Simulation summary

Li in Fm-3m, (110) surface, 6.1 Å film; LDA; density of states within about 0.2 eV of the Fermi energy 0.578 states/eV per atom
Au1 Pt3 in C2/c, (001) facet, 6.9 Å thick; PBEsol (remark: doubtful); density of states within about 0.2 eV of the Fermi energy 1.589 states/eV per atom
Li1 Pd1, (11-20) film, ca. 10 Å thick, outermost lithium exchanged for silver; PBEsol (remark: doubtful); density of states within about 0.2 eV of the Fermi energy 0.441 states/eV per atom
Cu1 Ni1 Pt1 Zn1 in Pmm2; PBE; density of states within about 0.2 eV of the Fermi energy 0.621 states/eV per atom; mean Fermi velocity ⟨v$_{F}$⟩ 4.025 10⁵ m/s
Ge3Si2C in Cm; r²SCAN; density of states within about 0.2 eV of the Fermi energy 0.073 states/eV per atom
dhcp cobalt, (0001) facet, 4.0 Å thick; AM05; density of states within about 0.2 eV of the Fermi energy 0.760 states/eV per atom; spin polarisation near the Fermi level -54.56 %; largest atomic spin magnetic moment 1.643 μ_B
HfTaC2 in R-3m, (11-20) surface, 6.4 Å film; PBEsol; density of states within about 0.2 eV of the Fermi energy 0.429 states/eV per atom
Ga8 Hf1 Na1 in C2/m, (010) facet, 4.5 Å thick; PBE; density of states within about 0.2 eV of the Fermi energy 0.442 states/eV per atom
Ga1 Sb1 V1 in P3$_{1}$12, (0001) facet, 9.3 Å thick; PBEsol; density of states within about 0.2 eV of the Fermi energy 0.816 states/eV per atom; spin polarisation near the Fermi level 2.34 %; largest atomic spin magnetic moment 1.775 μ_B
PtSn4 in Ccce, (110) surface, 8.3 Å film; LDA; density of states within about 0.2 eV of the Fermi energy 0.455 states/eV per atom
Nb1 S1 Se1 in R3m, sheet, 4 monolayers; LDA; density of states within about 0.2 eV of the Fermi energy 0.894 states/eV per atom
Au3 Zn1 in Pm$\bar{3}$m, (111) facet, 7.0 Å thick; PBEsol+SOC (remark: doubtful: the k-mesh, or the interpolation on it, may be too coarse); density of states within about 0.2 eV of the Fermi energy 0.344 states/eV per atom